First-principles data

indium gallium aluminum arsenide (In2Ga2Al3As7) (space group Cm); HSE06; calculated largest energy gap near the Fermi level 1.133 eV; calculated ε(lowest unoccupied) − ε(highest occupied) 1.133 eV
calcium bismuth oxide (CaBiO3) (space group R3), point defect Te_Bi (site 1 of 2), 1/6 substitution; r2SCAN; calculated largest energy gap near the Fermi level 1.497 eV; calculated ε(lowest unoccupied) − ε(highest occupied) 0.069 eV